{"compound": "HgTlGaSnBr4", "space_group": "Cm", "method": "DFT (PBEsol)", "energy of formation [eV per atom]": -0.7}